Computed values

TASK run on CsCl-type AuZn (remark: not checked against measurements; the lattice has imaginary phonons at 295 K in one or more functionals) finished: spin-summed Fermi surface area = 36.7 Å⁻², v_F (Fermi-surface average) = 16.9 ×10⁵ m/s, electronic density of states at the Fermi energy, N(E_F) = 0.211 states/(eV atom)